Calculated properties

Q: What does ωB97M-V/SMD//B3LYP-D4 with no outer waters give for the aqueous conversion of [Sn(OH)(H2O)3]⁺ (distorted seesaw, singlet) to [Sn(OH)(H2O)4]⁺ (square pyramidal, singlet) (balanced by liquid water) (remark: not checked against measurements)?
A: The ΔG° at 25 °C is 10.8 kJ/mol.

Q: What does r²SCAN-D4/SMD//B3LYP-D4 with no outer waters give for the aqueous conversion of [Sn(C2O4)(H2O)2] (distorted seesaw, singlet, ligand bound by 2 carboxyl O) to [Sn(C2O4)(H2O)3] (square pyramidal, singlet, ligand bound by 2 carboxyl O) (balanced by liquid water; ligand, in any protonation state: oxalate) (remark: not checked against measurements)?
A: The ΔG° at 25 °C is 4.8 kJ/mol.